Simulation summary

Crystal, Symmetry, Case, Functional, Remark, Result
1T-TiSe2, P-3m1, ε_biax = -1.6% in the (0001) plane, r²SCAN+rVV10, -, density of states within about 0.2 eV of the Fermi energy 0.220 states/eV per atom; ⟨vF⟩ 3.918 10⁵ m/s; E(ε) − E(0) 5.878 meV atom⁻¹; ⟨σ∥⟩ (tension positive) -2.451 GPa
Ge3C, P3m1, +1.5% shear strain between [1-100] and [0001], PBE, -, density of states within about 0.2 eV of the Fermi energy 0.169 states/eV per atom
NiCo2Si6, Immm, -, WC, -, density of states within about 0.2 eV of the Fermi energy 0.234 states/eV per atom
Au3CuNi2Sn2, Amm2, -3.6% [100] uniaxial strain, PBE, -, density of states within about 0.2 eV of the Fermi energy 0.474 states/eV per atom
WMn2Al, Fm-3m, -, PBEsol, -, density of states within about 0.2 eV of the Fermi energy 0.770 states/eV per atom; ⟨vF⟩ 2.366 10⁵ m/s; degree of spin polarisation around EF -66.62 %; maximum local spin moment 0.579 μB
rutile-type WO2, -, -, r2SCAN, "doubtful: the average over energy may be far from the value at the Fermi level itself, and can even change the other way", density of states within about 0.2 eV of the Fermi energy 0.292 states/eV per atom
Cd2Ge, Fm-3m, -, PBEsol, -, density of states within about 0.2 eV of the Fermi energy 0.244 states/eV per atom; ⟨vF⟩ 9.500 10⁵ m/s; isotropic shear modulus μ (Hill approximation) 11.07 GPa; Hill Young's modulus EH 31.18 GPa; C11 69.05 GPa; C12 50.34 GPa
MnCd2ZnO4, P3m1, lattice parameters set to MgCd2ZnO4 values, PBEsol, -, density of states within about 0.2 eV of the Fermi energy 0.089 states/eV per atom; degree of spin polarisation around EF 57.53 %; maximum local spin moment 4.209 μB